Computed values

1. diamond cubic silicon in Fd-3m, cubic, interstitial titanium atom, charge 0, spin 1, about C3v symmetry, nucleus: Si with 4 Si at 2.35 to 2.36 Å, 4.52 Å from the atom with the most spin, mean of 3 alike: hybrid DFT (HSE06) (remark: the ground state is unsure; the isotropic part lacks core polarization) isotropic ²⁹Si hyperfine coupling a 10.8 MHz, axial ²⁹Si hyperfine coupling b (A∥ = a + 2b) -0.17 MHz
2. α-quartz germanium dioxide, interstitial platinum atom: hybrid DFT (HSE06) (remark: a lower state may be missing; spin-orbit coupling matters here, and is left out; less sure for a partly filled d or f shell; the host's gap may be too narrow; this method missed its lab check) transition level above valence band (+3/+2) 0.80 eV, transition level below conduction band (+3/+2) 4.79 eV, transition level above valence band (+2/+1) 2.87 eV, transition level below conduction band (+2/+1) 2.72 eV, transition level above valence band (+1/0) 3.28 eV, transition level below conduction band (+1/0) 2.30 eV
3. monoclinic ZrO2 in P21/c, N on O's site next to N on O's site, charge +3, spin 1/2, on the O site with 3 Zr at a mean 2.09 Å and the O site with 3 Zr at a mean 2.09 Å, about C1 symmetry, nucleus: O with 4 Zr at 2.15 to 2.26 Å, 2.63 Å from the atom with the most spin: hybrid DFT (HSE06) isotropic ¹⁷O hyperfine coupling a -2.61 MHz, axial ¹⁷O hyperfine coupling b (A∥ = a + 2b) -1.21 MHz, quadrupole coupling eQVzz/h of ¹⁷O -0.91 MHz, field-gradient asymmetry η 0.10, net spin on the atom (in its Voronoi cell) 0.009 electrons, net p spin on the atom (in its PAW sphere) 0.004 electrons
4. F-43m ZnSe with [Na_Zn] = 1.4×10²¹ cm⁻³ (6.25% of Zn sites), neutral dopants arranged periodically, fixed undoped r2SCAN cell, without spin-orbit interaction: LAK on r2SCAN geometries (remark: the same calculation in HSE06 missed its lab check) rise of the absorption edge 0.470 eV, optical effective mass of the holes 0.886 m_e, unscreened plasma energy 1.46 eV
5. V2N in P-31m, Fe on N's site, the lowest of the inequivalent sites: optB86b-vdW on r2SCAN geometries (remark: not checked against measurements) solution energy (against bulk Fe and N2) 5.47 eV
6. the gas-phase ligand exchange TaH3Br2 + SiH4 → TaH4Br + SiH3Br: PW6B95-D3(BJ)//ωB97X-D3(BJ) (remark: not checked against measurements) reaction enthalpy at 298 K 124.3 kJ/mol
7. Si0.5Ge0.5(100)-(2×1) with one F per dimer atom, etch step (*Ge)GeF3 + *Ge-F → *Ge + *Ge + GeF4(g) (GeF4 leaving, with a neighbour's F; once the site has reacted with 2 F2), 1.22 nm^2 surface supercell: rev-vdW-DF2//r2SCAN+rVV10 (remark: r2SCAN+rVV10 missed its lab check on barriers; a higher saddle may lie on the way; one random arrangement of the alloy; the saddle covers only a later part of the step) activation barrier 1.30 eV, overall barrier (largest rise from any state to a later one, desorption included) 1.30 eV
8. Na and Sc co-doped wurtzite ZnO (8.33% and 8.33% of cation sites, respectively), single-domain, fully relaxed Zn40Na4Sc4O48 supercell, one special quasi-random structure: DFT (LDA) (remark: not checked against measurements) piezoelectric constant e33 1.44 C/m², piezoelectric constant e31 -0.64 C/m², piezoelectric constant e15 -0.46 C/m², piezoelectric constant e31,f of a clamped film -1.54 C/m²
9. gallium zinc oxide (amorphous, 1 Ga per 2 Zn), Ga atom (neighbours O at 1.80, 1.86 and 1.89 Å; H at 1.61 Å; nearest metal Zn at 2.52 Å; 1.61 Å from the defect) at an O vacancy holding one H (charge +1; as H on metal; the missing O was bonded to 2 Ga and 1 Zn; nearest metals Ga at 2.1 Å, Zn at 2.3 Å, Ga at 2.4 Å, Ga at 3.0 Å and Zn at 3.2 Å): LAK ΔSCF on r2SCAN geometries (remark: not checked against measurements; a learned potential made the glass; includes a lasting rearrangement of the glass; without the cell's charged background, about 0.2 eV higher per unit of positive charge) core-level Ga 2p binding-energy shift (relative to its element's mean in the defect-free film) 0.11 eV
10. zinc oxide in P6_3mc, hexagonal, aluminum on the zinc sublattice at a threading mixed dislocation with b = 1/3⟨11-23⟩, b = (1/3)⟨11-23⟩, u = [0001], gliding on (1-100), lowest-energy core of those found, linear defect density 1/(10.4 Å): HSE06 on r2SCAN geometries (remark: the same calculation in r2SCAN missed its lab check in Si; the core shifts or is rebuilt, so it depends on the defects' spacing; may not be converged with the cell's size) binding energy to the dislocation (positive if they attract, Fermi level 0.14 eV above the valence band) 0.49 eV, binding energy to the dislocation (positive if they attract, Fermi level 2.45 eV above the valence band) 0.49 eV
11. substitutional fluorine impurity (F_O) in amorphous In-Ga-Zn-O of composition In:Ga:Zn = 5:1:6, where the host O had bonds of 1.90, 1.97, 2.11 and 2.12 Å to Ga, Zn, In and Zn, respectively: DD-PBE0 (remark: a learned potential made the glass; not checked against measurements; one site in one model) Fermi level, counted upwards from the conduction band minimum, at which the ion takes two electrons and parts into a neutral O vacancy and a distant ion (charge +1) 0.50 eV
12. pristine hexagonal La2O3(0001), reaction LaCl3(CO)* + 3 H* (on O) → La vacancy holding 3 H + LaCl3(CO)(g) at a top La atom (originally bonded to 6 O), 1.20 nm^2 surface supercell: RPBE//r2SCAN+rVV10 (remark: not checked against measurements; a state may be metastable) desorption energy of the etch product 1.99 eV